SiHMe3 adsorbed on Ir(111), with a quarter layer of O in fcc hollows (2×2), coverage 0.98 per nm², intact
functional: r²SCAN+rVV10
remark: at best metastable, as a reacted form is lower in r2SCAN+rVV10
shortest bond length between an H atom of the adsorbate and an Ir atom of the surface: 1.66 Å
largest Si-H bond length change, adsorbed minus free molecule: 0.109 Å
largest Si-C bond length change, adsorbed minus free molecule: -0.020 Å